Cu2HgF4 (C2/c, no. 15) by r²SCAN => DOS at EF with SOC 0.26 per eV per atom
RbCuAsCl6 (C2) by HSE06 => largest unsigned sphere-projected magnetic moment among copper sites 0.69 μB
CaAuSi (P6_3/mmc, no. 194) by r²SCAN => resistivity–mean free path product along the worst axis 25.3 ×10⁻¹⁶ Ω m², degree of spin polarization of the current -14 %
Mg5NiZn4 (P4/mmm, no. 123) by r²SCAN => elastic tensor component C11 79.9 GPa, elastic tensor component C12 55.5 GPa, elastic tensor component C13 59.2 GPa, elastic tensor component C33 71.3 GPa, elastic tensor component C44 59.0 GPa, elastic tensor component C66 61.5 GPa